Simulation summary

1. MoGe11N16 (space group P2/m): TPSS (remark: doubtful: the moment doesn't fit the electron count, so bands are partly filled on this k-mesh) highest spin moment of any atom 0.724 Bohr magnetons
2. Ga6P3As2Sb (space group Pm), neutral Sb_As (site 1 of 2), 24-atom supercell, elemental reference states: DFT-r2SCAN formation energy 0.68 eV
3. NbAgIn2 intermetallic (space group P4/mmm), Cu_Ag, 1 out of 8: DFT-r2SCAN DOS near E_F (about ±0.4 eV) 0.312 states/eV per atom
4. tantalum vanadium germanide Ta4VGe3 (space group I4/mcm): DFT-r2SCAN lattice parameter a 10.06 Å, unit-cell parameter c 5.005 Å, volumetric mass density 13.02 g/cc, average nearest-neighbor distance 2.606 Å, minimum interatomic distance 2.503 Å
5. Mo2CoNi intermetallic (space group I4/mmm), (100) surface plane, film thickness 3.7 Å: DFT (LDA) (remark: doubtful: it includes the strain energy of another functional's geometry) surface energy per unit area 2.87 J/m^2
6. tin telluride SnTe3 (space group P4/nmm), (101) surface plane, film thickness 8.3 Å: DFT-HSE06 vacuum work function 4.73 eV
7. ScPdAuAg (space group I-4m2), neutral Ag-on-Sc antisite, 32-atom cell: DFT-PBEsol DOS near E_F (about ±0.4 eV) 0.392 states/eV per atom
8. mercury iodide HgI2, Al_Hg in a sheet, 1 out of 8: DFT-HSE06 (remark: doubtful: the k-mesh, or the interpolation on it, may be too coarse) vacuum work function 4.87 eV
9. La2Au4Ag3, (001) film, about 7 Å thick (on the ordered crystal's own axes), with Zn for the outermost Au: DFT (LDA) vacuum work function 3.86 eV
10. RhAl6Ge2 (space group P-62m), (10-10) surface, 5.8 Å film: MS-B86bl vacuum work function 3.96 eV
11. PdCu2Ag6 (space group Immm): MACE-MPA-0 (machine-learned potential) bulk modulus 98 GPa
12. B2 CoSi, Zn_Co, doped with 3.12% zinc: DFT-PBEsol DOS near E_F (about ±0.4 eV) 0.701 states/eV per atom, spin polarization ratio near the Fermi energy -28.97 %, total spin magnetic moment of the cell 12.03 Bohr magnetons, highest spin moment of any atom 0.500 Bohr magnetons
13. CuAl2Se4 (space group I-42m): DFT-r2SCAN lattice parameter a 5.296 Å, unit-cell parameter c 11.66 Å, volumetric mass density 4.401 g/cc, average nearest-neighbor distance 2.401 Å, minimum interatomic distance 2.399 Å
14. ScMo2In4 (space group I4/mmm): DFT-r2SCAN DOS near E_F (about ±0.4 eV) 0.559 states/eV per atom, G_H 45.23 GPa, modulus of elasticity (Hill average) 120.5 GPa, c11 157.8 GPa, c12 133.6 GPa, c13 66.65 GPa
15. FePd2Zn intermetallic (space group P4/mmm): DFT-PBEsol enthalpy of formation -0.29 eV per atom
16. InGa5As3Sb3 (space group Pmm2): DFT-PBEsol lattice parameter a 4.211 Å, b lattice parameter 4.217 Å, unit-cell parameter c 17.87 Å
17. Cd2Hg2SSe3(11-20) surface (space group P3m1), film thickness 8.6 Å: DFT-r2SCAN surface energy per unit area 0.24 J/m^2
18. Ta2Mo9 intermetallic (space group P-1): PET-MAD-S 1.6 (machine-learned potential) (remark: without LO-TO splitting) highest phonon wavenumber at q = 0 (without LO–TO splitting) 226 1/cm
19. MgLa2Sn8 (space group Cmmm), Ge substituting for Sn (site 2 of 3), 1 in 24: DFT (LDA) (remark: doubtful: it includes the strain energy of another functional's geometry) ΔE_sub 0.12 eV
20. Sr2Ag6Sn intermetallic, thin (10-10)-oriented layer, ~10 Å thick, indexed on the ordered crystal's axes, outermost Ag replaced by Cu: DFT-PBEsol average nearest-neighbor distance 2.738 Å, thickness between the outermost atoms 8.211 Å, first-neighbor distance from a substitutional site to the film's host atoms 2.518 Å
21. Sc2TiN3 (space group I4/mmm), P substituting for N (next to 5 Sc and 1 Ti), 1 in 15: DFT (LDA) (remark: doubtful: it includes the strain energy of another functional's geometry) ΔE_sub 4.57 eV
22. CdHg2Se2Te(110) surface (space group Cmc2_1), film thickness 13.2 Å: DFT-HSE06 calculated band gap 1.32 eV
23. super-Cmcm InSb, Y_In (site 1 of 2), 1 out of 12: DFT-PBEsol lattice parameter a 5.978 Å, b lattice parameter 6.283 Å, unit-cell parameter c 17.36 Å, ⟨d_NN⟩ (dopant site, 8-fold coordination) 3.222 Å, change in average atomic volume 0.274 %
24. CdIn2SnAs2P2 (space group Fmm2): DFT-PBEsol bulk modulus 60 GPa
25. Sc3BC3(110) surface (space group P4/mmm), film thickness 11.7 Å: DFT-r2SCAN vacuum work function 3.75 eV
26. B-Ta2O5, neutral V_O (site 3 of 3), Ta-rich limit, 28-atom supercell: PET-OMat-S (machine-learned potential) formation energy 2.22 eV
27. cotunnite PbCl2 (space group Pnma), (100) surface, 7.7 Å film: TPSS (remark: doubtful: it includes the strain energy of another functional's geometry) surface energy per unit area 0.10 J/m^2
28. Cd3PCl3 (space group Pm), N_P, 1 out of 4: DFT-r2SCAN calculated max. energy gap near E_F 1.525 eV, calculated energy gap between occupied and unoccupied states 1.525 eV [expt.: undoped Cd3PCl3 (phase not stated): optical gap = 2.7 eV (UV-visible absorption)]
29. Co6Ga5Al intermetallic (space group Cmmm), (010) surface plane, film thickness 12.0 Å: N12 vacuum work function 4.55 eV
30. radium calcium arsenide RaCa2As2 (space group P-3m1): DFT-PBEsol c33 53.95 GPa, c44 29.07 GPa, Hill-averaged Poisson ratio 0.265, polycrystalline longitudinal elastic wave velocity v_l 3.805 km/s, polycrystalline transverse sound velocity 2.153 km/s, Debye characteristic temperature from elastic data 221.9 K
31. manganese ruthenium silicide MnRu7Si4 (space group Cc), dopants on mutually distant sites: PET-OMat-S (machine-learned potential) energy of the pair relative to the two isolated defects -0.020 eV
32. lanthanum rhodium selenide La3RhSe2 (space group I4/mmm), (001) surface plane, film thickness 8.9 Å: DFT-HSE06 calculated band gap 0.00 eV